Calculations on the band of the O-H stretch of weakly hydrogen-bonded OH bonded to Si (mixed with the O-H stretch of weakly hydrogen-bonded OH bonded to Hf and Si; one mode per cell) at the reacting site after the step O-HfBr3* + H → O-HfBr2* + HBr (earlier: HfBr4 binds at O-H and loses Br as HBr) on (101)-oriented alpha-cristobalite SiO2 with 4.9 Q3 Si-OH surface sites per nm² (1.6 nm² cell) with r2SCAN+rVV10 (remark: not checked against measurements; the product may have lower forms) yield an infrared intensity (per cell, field normal to the surface) of 91 km/mol.
With rev-vdW-DF2, we obtain for the band of the bend of OH bonded to two Hf (the 4th highest in wavenumber of 4 such; one mode per cell) at the reacting site before the step O-H* + O-MoO2Cl* → (O)2MoO2* + HCl (earlier: MoO2Cl2 binds at O-H and loses Cl as HCl) on hydroxylated (-111) face of monoclinic-phase HfO2 with singly coordinated OH at 2.3 nm⁻² and bridging OH at 2.3 nm⁻² (1.3 nm² cell) (remark: not checked against measurements; other bonds also changed, which the equation doesn't show; less sure, as it couples to atoms that were held) an infrared intensity (per cell, field normal to the surface) of 11 km/mol.
Calculations on the band of the up-and-down vibration of H bonded to three Rh (one mode per cell) at the reacting site before the step Et* + H* → C2H6 (earlier: C2H6 dissociates at a bond to H) on uncovered (111) face of rhodium (1.0 nm² cell) with r2SCAN+rVV10 (remark: not checked against measurements) yield an infrared intensity (per cell, field normal to the surface) of 0.0 km/mol.
Calculations on the band of the bend of CH bonded to two C and Ru (mixed with the C-C stretch of CH bonded to two C and Ru; the 3rd highest in wavenumber of 6 such; 2 modes per cell) at the reacting site after the step Si-H* + RuCp2 → Si-Ru(C5H5)* + CpH on hydrogen-terminated silicon (100)-(2×1) with one hydrogen atom at each end of every dimer (1.2 nm² cell) with rev-vdW-DF2 (remark: not checked against measurements; the product may have lower forms) yield an infrared intensity (per cell, field normal to the surface) of 0.1 km/mol.
Calculations on the band of the antisymmetric N-C stretch of CH3 bonded to N (the highest in wavenumber of 3 such; one mode per cell) at the reacting site after the step Ti(NMe2)4 → Ti(NMe2)3* + NMe2* on bare Ru(0001) (1.0 nm² cell) with PBEsol (remark: not checked against measurements; the product may have lower forms) yield an infrared intensity (per cell, field normal to the surface) of 3.9 km/mol.
With PBEsol, we obtain for the band of the C-H stretch of CH2 bonded to C and N (the higher in wavenumber of 2 such; one mode per cell) at the reacting site after the step Hf(NEtMe)4 → Hf(NEtMe)3* + NEtMe* on p(2×2) buckled-dimer reconstruction of clean Ge(100) (1.3 nm² cell) (remark: not checked against measurements; another conformer than in r2SCAN+rVV10; the product may have lower forms; rough, from few k-points) an infrared intensity (per cell, summed over both in-plane directions) of 9.1 km/mol.
Calculations on the band of the antisymmetric deformation of CH3 bonded to N (the lower in wavenumber of 2 such; 2 modes per cell) at the reacting site before the step NMe2* + H* → HNMe2 (earlier: HNMe2 dissociates at a bond to H) on uncovered (110) face of molybdenum (1.1 nm² cell) with r2SCAN+rVV10 (remark: not checked against measurements) yield an infrared intensity (per cell, field normal to the surface) of 0.0 km/mol.
Calculations on the band of the Mo-N stretch of N bonded to Mo and Si (mixed with the Si-N stretch of N bonded to Mo and Si; twist of NH2 bonded to two Si; one mode per cell) at the reacting site after the step N-H* + MoF6 → N-MoF5* + HF on β-Si3N4(0001) with 6.0 NH2 and 6.0 NH per nm² (1.5 nm² cell) with PBEsol (remark: not checked against measurements; other bonds also changed, which the equation doesn't show; the product may have lower forms) yield an infrared intensity (per cell, field normal to the surface) of 210 km/mol.
Calculations on the band of the O-H stretch of weakly hydrogen-bonded OH bonded to Ga (one mode per cell) at the reacting site before the step O-H* + WF6 → O-WF5* + HF on amorphous InGaZnO4 with 6.9 OH/nm² (1.2 nm² cell) with rev-vdW-DF2 (remark: not checked against measurements; one small patch, and a learned potential made the glass) yield an infrared intensity (per cell, field normal to the surface) of 6.0 km/mol.
Calculations on the band of the rock of CH3 bonded to N (the 2nd highest in wavenumber of 4 such; one mode per cell) at the reacting site after the step SiMe2(NMe2)2 → SiMe2(NMe2)* + NMe2* on adsorbate-free (0001) surface of the α polymorph of Al2O3 (1.4 nm² cell) with PBEsol (remark: not checked against measurements; other bonds also changed, which the equation doesn't show; the product may have lower forms; rough, from few k-points) yield an infrared intensity (per cell, summed over both in-plane directions) of 9.2 km/mol.
With rev-vdW-DF2, we obtain for the band of the C-H stretch of CH bonded to two C and Cu (4 modes per cell) at the reacting site after the step RuCp2 → Ru(C5H5)* + C5H5* on bare Cu(111) (0.9 nm² cell) (remark: not checked against measurements; the product may have lower forms) an infrared intensity (per cell, field normal to the surface) of 0.2 km/mol.
Calculations on the band of the antisymmetric C-H stretch of CH3 bonded to N (the highest in wavenumber of 3 such; 3 modes per cell) at the reacting site after the step Si-H* + Hf(NMe2)4 → Si-Hf(NMe2)3* + HNMe2 on 4H-SiC(0001) with each surface Si atom singly terminated by hydrogen (1.0 nm² cell) with rev-vdW-DF2 (remark: not checked against measurements; the product may have lower forms) yield an infrared intensity (per cell, field normal to the surface) of 0.1 km/mol.